We ran optB86b-vdW on r2SCAN geometries on Ti at the Rh position (Ti_Rh) in cubic rhodium aluminide in Pm-3m (remark: not checked against measurements) and found that its defect formation energy of dissolved Ti, chemical potentials fixed by bulk Ti and bulk Rh is 2.25 eV.
When N at the O position neighboring Al at the Ge position (N_O–Al_Ge) in quartz-type germanium dioxide (charge +1, spin 1/2, about C1 symmetry, nucleus: Al with 3 O at 1.68 to 1.89 Å and 1 N at 1.94 Å, part of the defect, 1.94 Å from the atom with the most spin) is calculated with DD-PBE0 on HSE06 geometries, the quadrupole coupling constant C_Q(²⁷Al) is -19.1 MHz and the N↑ − N↓ in the atom's Voronoi cell is -0.002 electrons.
We ran ωB97M-V//ωB97X-D3(BJ) (ωB97X-V for some structures) on the ligand-exchange pathway from MoO(CH3)2Cl2 + Al(CH3)3 to MoO(CH3)3Cl + Al(CH3)2Cl in the gas phase and found that its Eckart transmission coefficient for the highest-energy transition state at 100 °C is 1, its Eckart transmission coefficient for the highest-energy transition state at 200 °C is 1, its Eckart transmission coefficient for the highest-energy transition state at 300 °C is 1 and its Eckart transmission coefficient for the highest-energy transition state at 400 °C is 1.
When a C atom (bonded to 3 H and N) of intact adsorbed HNEtMe on clean α-Al2O3(0001) slab (coverage 0.73 per nm²) is calculated with r2SCAN ΔSCF on r2SCAN+rVV10 geometries (remark: not checked against measurements), the core-level C 1s binding-energy shift (relative to C bonded to 3 H and N in gaseous HNEtMe) is 0.21 eV, the initial-state part of the C 1s shift (relative to C bonded to 3 H and N in gaseous HNEtMe) is 1.16 eV and the final-state (screening) part of the C 1s shift (relative to C bonded to 3 H and N in gaseous HNEtMe) is -0.95 eV.
We ran HSE06 ΔSCF on r2SCAN geometries on a hydroxyl's O at an O vacancy holding two H (charge +2) in amorphous In-Ga-Zn oxide (In:Ga:Zn = 1:2:1) (remark: a learned potential made the glass; without the cell's charged background, about 0.2 eV higher per unit of positive charge; some sites include a lasting rearrangement of the glass) and found that its O 1s core-level shift (CLS) averaged over 8 sites and referenced to the mean O binding energy in the defect-free film is 1.49 eV, its shift in O 1s core-electron binding energy (ΔCEBE) from the O average of the film without defects, minimum of 8 sites is 0.85 eV and its E_b(O 1s, highest of 8 sites) − E_b(O 1s, defect-free film mean) is 2.10 eV.
We ran ωB97M-V/SMD//B3LYP-D4 on the first transition state in the aqueous cleavage of the B-O bond of BF2-OSi(OH)3 (a cluster model of borosilicate glass) by H3PO4 with H3O⁺ (3 further explicit waters, etchant at 1 mol/L, its parts already together, associative path; at this point: B-O forms and H transfer) and found that its WBI(B–O_leaving) is 0.93, its net atomic charge of the boron centre from intrinsic atomic orbitals is 1.08 e, its IAO partial charge of the leaving oxygen atom is -0.88 e and its Wiberg index for the partially formed B-O bond is 0.28.
We ran HSE06 ΔSCF on r2SCAN+rVV10 geometries on a Hf atom (in C6H17HfN3; bonded to 3 N, and to 2 N of the surface) of reacted Hf(NMe2)4 (split into C6H17HfN3 (on N and Si), H (on N) and C2H6N (on Si)) on adsorbate-free β-Si3N4(10-10) (coverage 0.76 per nm²) (remark: its lab check passed, but had no case like this; its calibration, in a metal, may not carry over; other products may be lower; less sure, as electrons probably drifted into a level that the hole pulls down; less sure for a transition metal in a compound) and found that its Hf 4f7/2 core ionization energy (relative to the vacuum level of the surface with no adsorbate, calibrated using one experimental peak) is 22.12 eV.
When the gas-phase abstraction HfCl4 + GeH3 → HfCl3 + GeH3Cl is calculated with ωB97M-V//ωB97X-D3(BJ) (remark: this method missed its lab check on activation energies; the saddle lies below the separated products; a lower saddle may exist; strong spin-orbit coupling is left out), the enthalpy of activation at 298 K (doublet pathway, from separated reactants) is 64.0 kJ mol⁻¹.
When the O-transfer step from adsorbed CH3C(N)NCH2O to the Cu(111) surface, CH3C(N)NCH2O* → CH3C(N)NCH2* + O* is calculated with RPBE//rev-vdW-DF2, the E_a from the adsorbed reactant is 0.72 eV.
We ran r2SCAN+rVV10 on one Kr atom in amorphous GeSe2 (at one cell's bottleneck, centred 2.23 Å from the nearest atom of the undisturbed glass, closest contact Kr to Se 3.14 Å, at the transition state) (remark: a learned potential made the glass) and found that its maximum guest harmonic frequency in the frozen-host approximation is 120 1/cm and its 2nd highest harmonic normal-mode frequency of the gas species with the glass network fixed is 90 1/cm.
We ran PBEsol on the band of the Hf-Cl stretch of Cl bonded to Hf (2 modes per cell) at the reacting site after the step O-HfCl3* + MeNH2 → O-HfCl2(NHMe)* + HCl (earlier: HfCl4 binds at O-H and loses Cl as HCl) on α-cristobalite SiO2(101) with a single-silanol density of 4.9 nm⁻² (1.6 nm² cell) (remark: not checked against measurements; another conformer than in r2SCAN+rVV10; the product may have lower forms; less sure, as it couples to atoms that were held) and found that its I_IR per cell (E ⊥ surface) is 30 km/mol.
We ran binary-encounter-Bethe (BEB) theory on Hartree-Fock orbitals with an ωB97M-V threshold on gaseous GeH2(NHMe2) (name: (dimethylamine)dihydridogermanium) (remark: this method missed its lab check) and found that its peak total electron-impact ionisation cross-section is 12.8 Å².
When the reaction O-Sn(NMe2)3* + H2O → O-Sn(NMe2)2(OH)* + HNMe2 (co-reactant's ligand exchange; following O-H* + Sn(NMe2)4 → O-Sn(NMe2)3* + HNMe2; the grafted Sn is bonded to one O and one OH of the surface) on OH-covered wurtzite ZnO(0001) with 5.6 bridging OH groups per nm² (1.08 nm² cell) is calculated with transition-state theory on r2SCAN+rVV10 (remark: this method missed its lab check on barriers; a higher saddle may lie on the way; the barrier may be largely the molecule's release from another site; the polar slab has an unscreened field), the log10(rate/s⁻¹) per free site from the gas at 1 Torr, 300 °C is 3.0, the log10(rate/s⁻¹) per free site from the gas at 1 Torr, 400 °C is 2.9, the log k (base 10, s⁻¹) referenced to the adsorbed state, T = 100 °C is -1.4, the log k (base 10, s⁻¹) referenced to the adsorbed state, T = 200 °C is 1.8, the log k (base 10, s⁻¹) referenced to the adsorbed state, T = 300 °C is 3.9 and the log k (base 10, s⁻¹) referenced to the adsorbed state, T = 400 °C is 5.4.
When an Ag substitutional (Ag_C) in diamond (carbon) (net spin 1 μB at charge +2 and 2 μB at charge +1) is calculated with HSE06 (remark: the spin is unsure; such values missed their lab check), the ΔE_rel at q = +2, initial geometry q = +1 is 0.18 eV, the Huang-Rhys parameter for charge state +2, from the relaxed geometry of charge state +1 is 5.4, the effective vibrational energy ħΩ of the charge +2 state along the +2/+1 configuration coordinate is 33 meV, the ΔE_rel at q = +1, initial geometry q = +2 is 0.18 eV, the Huang-Rhys parameter for charge state +1, from the relaxed geometry of charge state +2 is 5.3 and the effective vibrational energy ħΩ of the charge +1 state along the +2/+1 configuration coordinate is 33 meV.
We ran PBE0-D3(BJ)//ωB97X-D3(BJ) on the gas-phase conversion of Sn(CH3)4 to Sn(CH3S)(CH3)3 via protonolysis by CH3SH with release of CH4 (remark: the same calculation in ωB97M-V missed its lab check on activation energies) and found that its enthalpy barrier at 298 K with respect to the free reactants on the singlet potential energy surface is 139.4 kJ mol⁻¹.
We ran r2SCAN on Li diffusion by exchange with a vacancy in hexagonal AlTi2N in P6_3/mmc (on Al's site, paired with a vacancy of Al) (remark: this method missed its lab check; diffusion in real samples may be far faster) and found that its Q with thermal equilibrium vacancies (relative to bulk Al) is 4.13 eV.
When surface decomposition of SiHBr3* to SiHBr2* + Br* on the Si termination of Mo5Si3(110) is calculated with harmonic transition-state theory on RPBE//rev-vdW-DF2 (remark: the reactant is unbound in this method, so this means little), the log10 of the forward rate constant in s⁻¹ at 200 °C is 7.8, the log10 of the forward rate constant in s⁻¹ at 300 °C is 8.6 and the log10 of the forward rate constant in s⁻¹ at 400 °C is 9.2.
We ran rev-vdW-DF2 on the band of the Mo-O stretch of O bonded to Mo and Si (mixed with the Si-O stretch of O bonded to Mo and Si; one mode per cell) at the reacting site after the step O-H* + MoO2Cl2 → O-MoO2Cl* + HCl on Si(100)-(2×1), with one OH and one H on each dimer, and every OH on the same side of the row (1.2 nm² cell) (remark: not checked against measurements; the product may have lower forms) and found that its I_IR per cell (E ⊥ surface) is 0.0 km/mol.
When O loss from adsorbed HCOOH to give CHOH* and O* on Ru(0001) after preadsorption of 1.3 C5H5 per nm² (1.59 nm² cell) is calculated with rev-vdW-DF2 (remark: this method missed its lab check on clean surfaces' barriers), the E_a from the adsorbed reactant is 0.79 eV.
When interstitial hydrogen near the interface between GeO2 and Ge(111) (1.2 Å into the amorphous GeO2 from interface 1, bonded to 1 O at charge +1, bonded to 1 O at charge -1) is calculated with HSE06 (remark: one site in one model; the H stays a proton, with its electrons on the stack's own atoms), the total spin magnetization in charge state -1 is 0.00 μ_B, the nearest-neighbor distance of the H atom, to O, charge state -1 is 0.972 Å and the net atomic charge on the H atom from IAO population analysis, charge state -1 is 0.38 e.
We ran r2SCAN on an O atom (bonded to 3 In and 1 Ga; 2.75 Å from the defect) at interstitial H (charge -1; as H on metal; nearest metals In at 1.8 Å, Zn at 1.9 Å, Ga at 2.7 Å, Zn at 2.8 Å and In at 3.6 Å) in amorphous In-Ga-Zn oxide (In:Ga:Zn = 2:1:2) (remark: not checked against measurements; a learned potential made the glass; usually not the lowest form at this charge; includes a lasting rearrangement of the glass; without the cell's charged background, about 0.2 eV higher per unit of positive charge; with the core hole its sign may differ) and found that its O 1s binding energy shift in the initial-state approximation, relative to the O mean in the pristine film is 0.18 eV and its O 1s binding energy shift in the initial-state approximation, relative to the same atom without the defect is 0.12 eV.
When the bond-breaking step CH3CH2OH* → CH2CH2OH* + hydrogen adatom on molybdenum (110) with a preadsorbed N(CH3)2 density of 4.5 nm⁻² (1.12 nm² cell) is calculated with rev-vdW-DF2 (remark: the layer rearranges into a higher form than its reference, and a lower one may exist), the r(C···H) of the scissile bond in the transition structure is 1.53 Å, the magnitude of the TS imaginary frequency with the slab atoms held fixed is 1085 1/cm, the Bader charge on the adsorbate in the transition state (net) is -0.41 e and the zero-point energy correction to the forward activation energy is -0.17 eV.
We ran r2SCAN on the Cl interstitial (Cl_i) in trigonal diniobium nitride in P-31m (another low site, Cl takes a site of N and pushes that atom out, Cl next to 6 Nb, host N displaced off the lattice sites, 0.04 Å from the nearest ideal N site) and found that its minimum Cl-Nb distance is 2.34 Å.
We ran ωB97M-V/C-PCM//B3LYP-D4 on the aqueous reaction of water with the SiO2 model cluster Si(OSiH3)(OH)2-OH that breaks the Si–O bond (3 further explicit waters, in pure water, an alternative to the lowest path found, associative path) (remark: this method missed its lab check) and found that its Gibbs free energy of activation ΔG‡ at 25 °C for the greatest climb from the reactants or any previously reached minimum is 92.1 kJ mol⁻¹.
We ran PBEsol on Cu diffusion along the coincidence interface of Ru(0001) with N-terminated TiN(111) (matched at 16:13 surface cells, rotated by 13.9°, TiN strained by 0.3% and 0.3%) (remark: the same calculation in r2SCAN missed its lab check; an idealized interface; not relaxed in its magnetic state) and found that its relative stability of the Cu_Ru–V_Ru pair (energy above the most stable Cu state there) is 0.98 eV.
When tin on the titanium sublattice at the γ_us configuration for (10-10) slip by 1/3[-12-10] in hexagonal titanium in P6_3/mmc is calculated with RPBE on r2SCAN geometries (remark: not checked against measurements), the E_seg at the site nearest the fault plane, negative for binding is -0.026 eV and the E_seg at the most stable site near the fault, negative for binding is -0.242 eV.
We ran r2SCAN+rVV10 on clean Si0.5Ge0.5(100)-p(2×2) with buckled dimers and adsorbed TaCl5 (coverage 0.82 per nm², intact) (remark: partly dissociated, with a bond stretched by over 18%; one random arrangement of the alloy) and found that its net Bader charge of the adsorbate is -0.53 e and its vacuum energy level shift on adsorption is 0.06 eV.
When Ca on Hf's site next to a vacancy of O in monoclinic HfO2 in P21/c (in its lowest form at each charge) is calculated with DD-r2SCAN (remark: not checked against measurements), the lowest principal value of the defect elastic dipole, q = -2, Fermi energy at the valence-band maximum (expansion positive) is 4.3 eV, the intermediate principal component of the defect elastic dipole in charge state -2, Fermi energy at the valence-band maximum, positive for a defect that expands the host is 7.0 eV and the maximum eigenvalue of the elastic dipole tensor P_ij for q = -2 and E_F = E_VBM (positive = expansive) is 16.7 eV.
We ran HSE06 on As on Ga's site next to a vacancy of Ga in zinc-blende GaAs in F-43m (net spin 2 μB at charge +1 and 1 μB at charge 0) (remark: the same atoms are lower as another defect; the spin is unsure) and found that its (0/1+) defect level above the top of the valence band is 0.11 eV and its (0/1+) defect level below the bottom of the conduction band is 1.24 eV.
We ran ωB97M-V//r2SCAN+rVV10 on CO on GaN(10-10) with every top Ga capped by one OH and every top N capped by one H (coverage 1.01 per nm², intact) (remark: not checked against measurements; at best metastable, as a reacted form is lower in r2SCAN+rVV10) and found that its E_ads (negative for stable adsorption) is -0.22 eV.
When a Ga atom (bonded to 6 O; to 5 O without the defect; 3.60 Å from the defect) at an O vacancy (charge +2; the missing O was bonded to 3 Ga; nearest metals Ga at 1.9 Å, Ga at 1.9 Å, Ga at 2.0 Å, Ga at 3.1 Å and Ga at 3.2 Å) in amorphous Ga2O3 is calculated with r2SCAN (remark: not checked against measurements; a learned potential made the glass; without the cell's charged background, about 0.2 eV higher per unit of positive charge; with the core hole its sign may differ), the Ga 1s binding energy shift in the initial-state approximation, relative to the Ga mean in the pristine film is -0.01 eV and the Ga 1s binding energy shift in the initial-state approximation, relative to the same atom without the defect is 0.01 eV.
We ran HSE06-D3(BJ)//r2SCAN+rVV10 on the ligand transfer F* + SiFCl3 → Cl* + SiF2Cl2, which hands Cl to a top Li atom (originally bonded to 5 F) on LiF (100) (1.18 nm² cell) (remark: not checked against measurements) and found that its E_ads before reaction (negative = bound) is -0.61 eV, its energy of the separated products relative to the separated reactants is -0.36 eV, its ΔE_rxn (separated reactants → adsorbed products, before desorption) is -0.79 eV and its desorption energy of the product molecule is 0.43 eV.